Calculated properties

At the r2SCAN with HSE06 band edges level, interstitial Ti in zinc-blende GaP in F-43m (remark: a lower state may be missing; less sure for a partly filled d or f shell; a charge may not be stable; an unsure finite-size correction) shows a transition level above valence band (+3/+2) of 0.23 eV and a transition level below conduction band (+3/+2) of 2.03 eV.
At the r2SCAN with HSE06 band edges + a polaron self-interaction correction level, Mg on Al's site in InAl7N8 in Cm (an ordered alloy, on the 2a site with 4 N neighbours at a mean 1.91 Å) (remark: may be too deep; the host's gap may be too narrow; this method missed its lab check) shows a transition level above valence band (0/-1) of 0.87 eV and a transition level below conduction band (0/-1) of 3.66 eV.